Computed values

compound & space group & functional & ΔE$_{mix}$ vs. Pna21 MgSiN$_{2}$ and Pna21 ZnSiN$_{2}$ [meV atom⁻¹] \\
\hline
ZnMgSi$_{2}$N$_{4}$ & No. 7 & PET-OMat-S (machine-learned potential) & -4.769 \\